First-principles data

alpha-Al2O3, Al interstitial (Al_{i}), net charge +3 e; DFT-r2SCAN; Bader charge on a single Al atom at 0.0 Å from the defect centre: 2.48 e; O Bader charge (mean of 6 atoms, 1.9 Å from defect centre): -1.69 e; Al Bader charge (mean of 2 atoms, 2.3 Å from defect centre): 2.49 e; Al Bader charge (mean of 6 atoms, 2.8 Å from defect centre): 2.51 e; Bader charge on a single O atom at 3.3 Å from the defect centre: -1.67 e